Computed values

hcp Ru (10-12)[1-210] symmetric tilt grain boundary containing Cl, one solute atom per 0.69 nm²
functional: DFT (PBEsol)
remark: the same calculation in r2SCAN missed its lab check
min E_seg vs. substitutional solute in bulk Ru (E_seg < 0: segregation favored): -1.09 eV

Mo at the coincidence interface of Ru(0001) with Ti-terminated TiN(111), substituting on the most open Ru site, one solute atom per 1.01 nm², matched at 16:13 surface cells, rotated by 13.9°, TiN strained by 0.3% and 0.3%
functional: r2SCAN meta-GGA
remark: not checked against measurements; an idealized interface, with no sites tried inside the TiN
energy of the segregated solute minus that of the solute on a substitutional site in bulk Ru: 0.28 eV

Mo at the coincidence interface of Ru(0001) with Al-terminated α-Al2O3(0001), substituting for Ru 1.0 Å from the interface plane, one solute atom per 0.76 nm², matched at 3:1 surface cells, rotated by 30°, Al2O3 strained by -1.6% and -1.6%
functional: r2SCAN meta-GGA
remark: not checked against measurements; an idealized interface, with no sites tried inside the Al2O3; the cell's two interfaces act on each other across the thin layer
energy of the segregated solute minus that of the solute on a substitutional site in bulk Ru: -0.09 eV